Calculated properties

Formula	Symmetry	expt.	Theory	Remark	E_form [eV per atom]
orthorhombic MnFe₅Ni₄	Pmmm, no. 47	-	SevenNet-0 (machine-learned potential)	-	-0.03
β-MoB	Cmcm, no. 63	MoB (phase not stated): formation enthalpy -21 kcal/mol (298 K)	PET-OMat-S (machine-learned potential)	-	-0.50
MgZn2-type ScTc₂	-	-	GGA-PBEsol	-	-0.28
monoclinic SrS₂	C2/c, no. 15	-	optB88-vdW	doubtful: it includes the strain energy of another functional's geometry	-1.76
tetragonal MgIn₂SiO₆	I4/m, no. 87	-	HSE	-	-2.04
monoclinic KCaBrI₂	P2₁/m, no. 11	-	r²SCAN+SOC	doubtful: it includes the strain energy of another functional's geometry	-2.03
rhombohedral Cs₂Sn₂O₃	R3̄m, no. 166	-	TPSS	-	-1.48
monoclinic Ca₄La₃YIr₄Zn₄	C2, no. 5	-	GGA-PBEsol	-	-0.44
hexagonal Sc₃NiGa₃Ge₂	P6̄2m, no. 189	-	GGA-PBEsol	-	-0.75
cubic Sc₄P₃Se	Pm3̄m, no. 221	-	MACE-MPA-0 (machine-learned potential)	-	-1.58
orthorhombic Zr₂Nb₂BiSb	Cmcm, no. 63	-	GGA-PBEsol	-	-0.41
orthorhombic Hf₃ZrCo₂	Pmc2₁, no. 26	-	PET-OMat-S (machine-learned potential)	-	-0.31
IrNi6CuAg4	Imm2	-	r²SCAN	doubtful	0.29
orthorhombic Ba₃Sr₂Pd	Immm, no. 71	-	optB88-vdW	-	-0.22
tetragonal Zn₂GeSe₄	I4̄2d, no. 122	-	optPBE-vdW	doubtful: it includes the strain energy of another functional's geometry	-0.39
triclinic Cs₆Sn₂Bi₃Sb₃	P1, no. 1	-	r²SCAN	-	-0.48
Ta3NbCr3	P-6m2	-	HSE	-	0.43
MnNiS4	Imma	-	HSE	not the ground state	-0.39
monoclinic InAl₃P₂Sb₂	Cm, no. 8	-	PET-MAD-S 1.6 (machine-learned potential)	-	-0.37
orthorhombic Mg₄Sc₄CoNi	Cmmm, no. 65	-	SevenNet-l3i5 (machine-learned potential)	-	-0.22
SrPdTe	I41md	-	optB88-vdW	doubtful: it includes the strain energy of another functional's geometry	-1.10
monoclinic Ba₂MnB₂O₆	C2/m, no. 12	-	HSE	not the ground state	-2.70
Hf3N	P6322	-	SCAN	-	-1.08
hexagonal RbSe	P6̄2m, no. 189	-	revTPSS	doubtful: it includes the strain energy of another functional's geometry	-1.01